Q: What does r²SCAN give for CaGa3 (Pm-3m, cubic)?
A: The net magnetic moment μ is 0.00 μ_B/atom.

Task: estimate the r²SCAN result for sodium trititanate (Na2Ti3O7) (P21/m, monoclinic).
Answer: density 3.46 g cm⁻³, energy above the convex hull of competing phases 8 meV/atom and atomisation energy per atom 6.03 eV/atom
Experimentally, it has a density of 3.507 g/cm³.

Task: estimate the r²SCAN result for Tm2IrGa3 (Cm, monoclinic).
Answer: shear modulus μ 47 GPa and E-modulus 121.6 GPa

Task: estimate the r2SCAN+U result for SmCrTeO6 (P-31c) (remark: 4f levels left out).
Answer: calculated VBM–CBM gap 3.19 eV

Q: What does r²SCAN give for Ba2ZnO3 (C2/c, monoclinic)?
A: The net magnetic moment μ is 0.00 μ_B/atom.

Q: What does r²SCAN give for Ti3Zn2 (I4/mmm, tetragonal)?
A: The mean atomic volume is 15.8 A^3/atom.

Q: What does r²SCAN give for NdMg2RuO6 (Pc, monoclinic) (remark: 4f moments left out)?
A: The site magnetic moment (max.) is 1.53 Bohr magnetons, the magnetization is 0.00 T and the energy advantage of parallel spin alignment over the best alternative arrangement is -20 meV per magnetic atom.

Task: estimate the r2SCAN+U result for FeInF6 (R-3, rhombohedral).
Answer: mean atomic volume 13.6 A^3/atom